Simulation summary

crystal	space group	system	theory	result	observed
Cu2GaAlTe4	No. 82	Si incorporated on the Ga sublattice (Si_Ga)	r2SCAN+rVV10 with HSE06 band edges	(+/0) charge transition level above the VBM 1.12 eV; (+/0) charge transition level below the CBM 0.47 eV; (0/-) charge transition level above the VBM 1.13 eV; (0/-) charge transition level below the CBM 0.45 eV	-
NaBS2O8	No. 13	F incorporated on the O sublattice (F_O), Wyckoff position 4g (0.16, 0.15, 0.99)	DFT-HSE06	(+/-) charge transition level above the VBM 4.00 eV; (+/-) charge transition level below the CBM 4.24 eV	-
Nb0.75Ti2.25Se4	No. 176	disordered solid solution	DFT-r2SCAN	ΔH_f -1.27 eV per atom	-
tin(II) oxysulfate	No. 114	In incorporated on the Sn sublattice (In_Sn), 8e site (0.02, 0.29, 0.76)	DD-RSH-CAM	(3+/+) charge transition level above the VBM 1.70 eV; (3+/+) charge transition level below the CBM 4.12 eV; (+/-) charge transition level above the VBM 2.78 eV; (+/-) charge transition level below the CBM 3.04 eV	-
KAgHfTe2Se	No. 11	N incorporated on the Te sublattice (N_Te), Wyckoff position 2e (0.41, 0.25, 0.63), at the chemical potential limit most favorable to the defect	r2SCAN+rVV10 with HSE06 band edges	defect formation energy at mid-gap 1.48 eV	-
Mg5Rh4Au	No. 123	(100) surface, outermost layer 5 Mg, subsurface Rh4Au	DFT-r2SCAN	work function Φ 3.01 eV	-
ordered AlSb0.5As0.5	No. 122	(101) surface, outermost layer half a plane of Sb, subsurface Al, from the bulk band edges	r2SCAN+rVV10	E_vac − E_VBM 5.08 eV	-
Gd2WO6	No. 19	neutral W-site vacancy (V_W), W-rich	DFT-r2SCAN	unrelaxed defect formation energy 18.82 eV; Δμ_tot 2 μ_B	-
hafnium nitride bromide	No. 59	(001) surface, outermost layer Br, subsurface Hf, from the bulk band edges	DFT-HSE06	E_vac − E_VBM 6.82 eV	-
vanadium dioxide	No. 61	-	DFT-r2SCAN	ΔH_f -2.62 eV per atom	V2O4 (P21/c): formation enthalpy = -342 kcal/mol (298 K)
Ni2CuAl3	P4/mmm	(100) surface, ending in Ni2Cu over 3 Al	DFT-r2SCAN	work function Φ 4.58 eV	-
C22H34Co2N2O20	No. 2	(10-1) surface, outermost layer CoO2, subsurface H, from the bulk band edges	r2SCAN+rVV10	E_vac − E_VBM 5.24 eV	-
Bi3(TeO6)(BO3)	No. 173	B-site vacancy (V_B), in the growth limit that most favours this defect	r2SCAN with HSE06 band edges	formation energy E_f of the defect with charge -3 for a Fermi level at the top of the valence band 7.77 eV	-
potassium metaphosphate	No. 14	C incorporated on the O sublattice (C_O), 4e site (0.16, 0.04, 0.14)	r2SCAN with HSE06 band edges	unpaired electron number in the q = +2 state 0.00; unpaired electron number in the q = 0 state 0.00; unpaired electron number in the q = -1 state 1; unpaired electron number in the q = -2 state 0.00	-
Ga1.792Al0.208O3	No. 12	disordered solid solution	DFT-r2SCAN	average nearest-neighbor distance d(Ga–O) 1.93 angstrom; average nearest-neighbor distance d(Al–O) 1.89 angstrom	-
In2GeS4	Pnma	interstitial In, in the growth that favours it most	r2SCAN with HSE06 band edges	defect formation energy at mid-gap 1.96 eV	-